First-principles data

Calculations on NbAlSr₂O₆ (P4/mmm) (ε_[100] = +0.75%, uniaxial) with rev-vdW-DF2 yield a calculated bandgap of 0.5 eV.

Calculations on Pb₃Ge₈C (Pm) with LDA yield a calculated bandgap of 0.0 eV.